Calculated properties

crystal & case & functional & remark & result \\
\hline
a free-standing (110) film of 6 cation layers cut from rutile (P42/mnm) TiO2 & 2×1 cell, bare, doped with 1 Ge for Ti per 38 Å² cell, dopants in the outermost cation layer & r²SCAN+rVV10 & not checked against measurements & average bond-vector distortion on doping, cation layer 1 counted from the dopant side 0.04 Å; average bond-vector distortion on doping, cation layer 2 counted from the dopant side 0.02 Å; average bond-vector distortion on doping, cation layer 3 counted from the dopant side 0.01 Å; average bond-vector distortion on doping, cation layer 4 counted from the dopant side 0.00 Å; average bond-vector distortion on doping, cation layer 5 counted from the dopant side 0.00 Å; average bond-vector distortion on doping, cation layer 6 counted from the dopant side 0.00 Å \\
free-standing HfO$_2$ slab (parent phase: polar orthorhombic Pca21, orientation: (100), cation layers: 6) & polar axis c, 1×2 cell, bare, doped with 2 La for Hf and 1 O vacancy per 51 Å² cell, dopants in the middle layers & r²SCAN+rVV10 & not checked against measurements; the doped film is only metastable & layer-resolved mean bond-vector change on doping, cation layer 1 from either surface, face-averaged 0.21 Å; layer-resolved mean bond-vector change on doping, cation layer 2 from either surface, face-averaged 0.26 Å; layer-resolved mean bond-vector change on doping, cation layer 3 from either surface, face-averaged 0.28 Å \\